crystal, symmetry, method, result
SrAgF₄, I4/mcm, r²SCAN, mean Ag on-site force constant 225 N/m; mean Sr on-site force constant 132 N/m; mean F on-site force constant 87 N/m
BaY₂NiO₅, Immm, r2SCAN+U, mean Ba on-site force constant 86 N/m; mean Y on-site force constant 239 N/m; mean Ni on-site force constant 253 N/m; mean O on-site force constant 153 N/m
Mg₅(BO₃)₃F, Pnma, r²SCAN, mean Mg on-site force constant 178 N/m; mean B on-site force constant 622 N/m; mean O on-site force constant 337 N/m; mean F on-site force constant 138 N/m
AlWO₄, P2₁/c, r2SCAN+U, mean Al on-site force constant 267 N/m; mean W on-site force constant 556 N/m; mean O on-site force constant 264 N/m
Zn₂InCr₃S₈, R3̄m, r²SCAN, mean Zn on-site force constant 96 N/m; mean In on-site force constant 156 N/m; mean Cr on-site force constant 188 N/m; mean S on-site force constant 149 N/m
LiSb₂F₇, Pnma, r2SCAN+rVV10, mean Li on-site force constant 65 N/m; mean Sb on-site force constant 325 N/m; mean F on-site force constant 114 N/m
LiCo(SO4)F, P-1, r2SCAN+U, mean Li on-site force constant 62 N/m; mean Co on-site force constant 190 N/m; mean S on-site force constant 1232 N/m; mean O on-site force constant 365 N/m; mean F on-site force constant 126 N/m
Ca₂MgS₃, P3̄m1, r²SCAN, mean Ca on-site force constant 98 N/m; mean Mg on-site force constant 60 N/m; mean S on-site force constant 99 N/m